Computed values

Task: estimate the GGA-PBEsol result for interstitial O at the coincidence interface of tetragonal MoSi2(110) with Ta-terminated WC-type TaN(0001) (one solute atom per 0.71 nm², matched at 4:9 surface cells, rotated by 0.1°, TaN strained by 2.8% and 2.5%) (remark: not checked against measurements; an idealized interface, with no sites tried inside the TaN).
Answer: segregation energy at the most stable site, relative to an interstitial site in bulk MoSi2 (negative = favourable) -4.06 eV

Q: What does r2SCAN+rVV10 give for tetragonal P42/nmc Hf0.5Zr0.5O2 with Cd substituting 6.25% of the cation sites and charge-compensating vacancies on 3.12% of the O sites (zero pressure, one Hf15Zr15Cd2O62 SQS) (remark: the tetragonal cell is distorted, and is tetragonal only on average)?
A: The mass density is 8.154 g/cm^3 and the effective infrared-active mode frequency is 257 cm⁻¹.

Q: What does LAK on r2SCAN geometries give for an O atom (bonded to 4 Zn; 2.96 Å from the defect) at an O vacancy holding one H (charge +1; as H on metal; the missing O was bonded to 4 Zn; nearest metals Zn at 2.0 Å, Zn at 2.1 Å, Zn at 2.2 Å, Zn at 2.6 Å and Zn at 3.6 Å) in amorphous In-Zn-O with In:Zn = 1:5 (remark: such values missed their lab check; a learned potential made the glass; includes a lasting rearrangement of the glass; the sign means little, as η is near 1)?
A: The NQCC C_Q for ¹⁷O is 1.98 MHz.

Q: What does r2SCAN molecular dynamics give for one impact of a neutral 14.3 eV Xe atom on clean Pt(111) surface (45° off normal, 0 K slab, initial line of flight 1.34 and 1.03 Å from two Pt atoms of the top layer, depth z positive into the slab from the outermost host atom) (remark: one trajectory, not a mean)?
A: The slab kinetic energy at 1.3 fs is 0.00 eV, the slab kinetic energy at 16.5 fs is 0.00 eV, the slab kinetic energy at 30.6 fs is 0.00 eV, the slab kinetic energy at 44.7 fs is 0.00 eV, the slab kinetic energy at 59 fs is 0.01 eV and the slab kinetic energy at 73.6 fs is 0.05 eV.

Q: What does r2SCAN on r2SCAN+rVV10 geometries give for the reaction Al-O + H2S → Al-SH + H-O of one molecule with one Al-O bond in amorphous Al2O3 (at one 1.82 Å bond picked as typical, with the attacked Al bonded to 5 O, and the leaving O to 3 Al at angles of 118° and 132° to the bond) (remark: barely checked against measurements; a learned potential made the glass; other bonds change too; probably about 0.2 eV too low, to judge by coupled cluster on molecules; the search is unsure in glasses with a metal; the attacked bond doesn't fully break)?
A: The activation energy relative to the molecule's lowest-energy state next to the bond is 0.17 eV.

Task: estimate the r2SCAN ΔSCF on r2SCAN+rVV10 geometries result for an F atom (in ClF2; bonded to Cl) of reacted ClF3 (split into ClF2 (on In and O) and F (on Zn)) on InGaZnO4 (amorphous, bare surface) (adsorption density 0.86 nm⁻²) (remark: its lab check passed, but had no case like this; one small patch, and a learned potential made the glass; other products may be lower; less sure, as electrons probably drifted into a level that the hole pulls down).
Answer: binding energy Eb of the fluorine 1s level with respect to the vacuum level of the surface without adsorbates (calibrated to one measured line) 692.18 eV

Task: estimate the HSE06 hybrid DFT result for hexagonal Ge3 Sc5 (space group P63/mcm, no. 193) (r²SCAN geometry).
Answer: resistivity–mean free path product for transport along a, constant-λ approximation 40.2 ×10⁻¹⁶ Ω m², ρ₀λ product along c (constant mean free path approximation) 28.7 ×10⁻¹⁶ Ω m² and resistivity × mean free path (constant MFP, based on direction-averaged conductivity) 35.4 ×10⁻¹⁶ Ω m²

Q: What does harmonic transition-state theory on rev-vdW-DF2 give for the reaction CO2* → CO* + O* on Al/Co-terminated CoAl(110) (remark: this method missed its lab check on barriers)?
A: The log10 kf(200 °C) in s⁻¹ is 11.2, the log10 kf(300 °C) in s⁻¹ is 11.6, the log10 kf(400 °C) in s⁻¹ is 11.9, the log10 kb (s⁻¹ per site, unit coverages) at 300 °C is -1.5 and the log10 of the reactive sticking coefficient at 300 °C is 0.0.

Q: What does r2SCAN+rVV10 give for the etch step (*O)GeF3 + HCl(g) → *OH + GeClF3(g) (HCl breaking the last Ge-O back bond; once the site has reacted with 2 HF; Ge in place of the reacting Si atom; the site also has a dative bond to *OH) on α-cristobalite SiO2(101) with 4.9 single silanols per nm² (1.63 nm² cell)?
A: The ZPE correction to the activation energy from the adsorbed state is -0.07 eV, the vibrational zero-point correction to the saddle-point energy relative to the infinitely separated reactants is -0.02 eV, the ZPE correction to the reactant adsorption energy is 0.05 eV and the ZPE contribution to the overall reaction energy (reactants and products both separated) is 0.09 eV.

Q: What does r2SCAN+rVV10 give for one Pb atom on defect-free freestanding single-layer GaS (at the first-order saddle point of the penetration path)?
A: The sheet deformation energy is 4.49 eV.

Task: estimate the PBEsol on HSE06 geometries result for a N dopant on an O site paired with a Mg dopant on a Hf site in monoclinic hafnium dioxide (charge +2, spin 1/2, on the O site with 3 Hf at a mean 2.08 Å, about C1 symmetry, nucleus: Hf with 7 O at 2.03 to 2.44 Å, 3.51 Å from the atom with the most spin).
Answer: spin density integrated over the atom's Voronoi cell 0.004 electrons

Q: What does PW6B95-D3(BJ)//ωB97X-D3(BJ) give for an intermediate of the gas-phase ligand exchange Pt(acac)2 + Si2H6 → PtH(acac) + CH3C(O)CHC(CH3)OSiH2SiH3 (singlet, whose only reacting bonds are the old Pt-O and the new Pt-H; acac: acetylacetonate) (remark: not checked against measurements)?
A: The ΔH_298 with respect to the isolated reactants is -36.1 kJ mol⁻¹.